| Compound | Symmetry | Functional | Remark | Enthalpy of mixing ΔH_mix from the Cmcm end members SrZnC₂N₄ and SrCdC₂N₄ [meV per atom] |
|---|---|---|---|---|
| orthorhombic Sr₂ZnCdC₄N₈ | No. 38 | SevenNet-0 (machine-learned potential) | doubtful: the cell and its end members may not have kept one structure | 6.652 |